Task: estimate the r²SCAN result for an O atom (bonded to 2 In and 2 Zn; 3.98 Å from the defect) at an O vacancy holding one H (charge -1; as H on metal; the missing O was bonded to 3 In and 1 Ga; nearest metals Ga at 2.0 Å, In at 2.2 Å, In at 2.3 Å, In at 2.7 Å and In at 3.0 Å) in low-density a-InGaZnO₄ model with ρ = 5.53 g·cm⁻³ (remark: such values missed their lab check; a learned potential made the glass; metals trap two of the electrons, and in HSE06 such forms are almost never as stable as charge +1).
Answer: ¹⁷O QCC (C_Q) -3.47 MHz and asymmetry ηQ of the quadrupole coupling tensor 0.14